Calculated properties

CsRb₂TaS₂Se₂ in Fmm2; AM05; formation energy -1.15 eV/atom
Pd2In in Pnma, Pt substituting for Pd (site 1 of 2), 1 in 16; r2SCAN+rVV10; density of states within about 0.4 eV of the Fermi level 0.363 states/eV per atom
Ag₂GeSbS₄ in Pmn2₁, substitutional arsenic on the sulfur site (site 2 of 3), 1 in 16; SOGGA (remark: doubtful: the cells may differ in a second way, such as a distortion that only some of them made, so their differences needn't come from the stated change); density of states within about 0.4 eV of the Fermi level 0.157 states/eV per atom
BaPdO3 in P63mc, (11-20) surface, 11.3 Å film; DFT-PBEsol; electron affinity 3.75 eV
M'-lutetium tantalate in P2/c, substitutional sodium on the lutetium site, 1 in 4; DFT-HSE06 (remark: doubtful: it includes the strain energy of another functional's geometry); substitution energy 10.50 eV
L12 MnNi₃, substitutional scandium on the nickel site, 1 in 24; DFT-r2SCAN (remark: doubtful); net spin moment of the cell 42.72 μB
Cu₂HfS₃ in C2/m, (110) slab, 10.8 Å film; DFT (LDA) (remark: doubtful: it includes the strain energy of another functional's geometry); surface energy 0.85 J/m2
tetragonal scheelite bismuth vanadate, substitutional hafnium on the vanadium site, 1 in 4; PET-OMAD-S (machine-learned potential); substitution energy -0.89 eV
TaPt₂ in I4/mmm, (110) slab, 4.8 Å film; HSE03+SOC; work function 4.82 eV
RhNiCuGa, (110) thin film, about 8 Å thick, with Ag for the outermost Cu; DFT-HSE06 (remark: doubtful); density of states within about 0.2 eV of the Fermi level 0.294 states/eV per atom
CoNbGe₂ in P4/nmm, (100) slab, 5.5 Å film; DFT-r2SCAN; surface energy 2.03 J/m2
NiAg₄Al₅ in Pm, neutral nickel on the aluminum site (site 1 of 5), 40-atom cell; DFT-PBEsol; density of states within about 0.4 eV of the Fermi level 0.307 states/eV per atom
TiPtSe₄ in C2/m, atomically thin sheet, 2 layers; optB88-vdW; ionization energy 5.46 eV
Nb4Se7S in P3m1; r2SCAN+rVV10; volume 21.8 Å³/atom
SnGeSi₁₀ in P3m1, substitutional carbon on the silicon site (site 9 of 10), 1 in 40; DFT-PBEsol; substitution energy 2.11 eV
SrRhCoAs₂ in I4̄m2; DFT-PBEsol; volume 18.4 Å³/atom
Ti₂B in C2/m; DFT-r2SCAN; formation energy -0.58 eV/atom
Zn2Sn2PSb3 in C2; DFT-HSE06; theoretical widest gap near the Fermi level 0.594 eV; theoretical gap between filled and empty levels 0.594 eV
ordered Rb₀.₅K₂.₅P in P3m1; PET-OMAD-S (machine-learned potential) (remark: without LO-TO splitting); highest zone-center phonon frequency 164 cm-1
Sr₂La₃ScSn₂O₁₂ in R3; DFT-r2SCAN; volume 14.7 Å³/atom
ordered W₀.₅Mo₀.₅S₁.₅Se₀.₅ in Pmc2₁, atomically thin sheet, 1 layer; r2SCAN+D3(BJ); cleavage energy 0.46 J/m2
Ce4TeSe3F4 in I4mm; DFT-PBEsol; volume 19.7 Å³/atom
Sc3Co2Ni7 in C2/m; DFT-PBEsol; lattice constant a 8.207 Å; lattice constant b 4.738 Å; lattice constant c 8.308 Å
ordered MoVS₁.₅Te₂.₅ in P3m1, neutral sulfur vacancy defect (site 2 of 3), 36-atom cell, from the pure elements; rVV10; formation energy 1.71 eV
SrRuGe₃ in I4mm; WC; density of states within about 0.4 eV of the Fermi level 0.554 states/eV per atom
Y₄Ge₂N in I4/mmm, substitutional tin on the germanium site, 1 in 10; DFT-PBEsol; density of states within about 0.4 eV of the Fermi level 0.607 states/eV per atom
Ca2Ir2GaSi in P4mm; DFT-PBEsol; density of states within about 0.4 eV of the Fermi level 0.423 states/eV per atom
SrGeV₂O₈ in C2/m, (100) slab, 8.4 Å film; DFT-HSE06; mean distance to the nearest neighbour 1.740 Å; distance between the film's outermost nuclei 7.668 Å; shortest distance between two atoms 1.596 Å
TaNb2MoGe8 in Pm, neutral Ta interstitial, 24-atom cell; r2SCAN+SOC; density of states within about 0.4 eV of the Fermi level 0.224 states/eV per atom
CuHgF₅ in C2/m, substitutional silver on the mercury site, 1 in 4; PET-OMat-S (machine-learned potential); substitution energy 0.54 eV
AgCuZnSnTe₄ in I4̄, substitutional titanium on the tin site, 1 in 4; HISS; theoretical widest gap near the Fermi level 1.148 eV; theoretical gap between filled and empty levels 1.148 eV
NiCu₄, (110) thin film, about 8 Å thick ({210} on the underlying cubic axes), with Ir for the outermost Cu; DFT-HSE06; net magnetic moment 0.37 μB/atom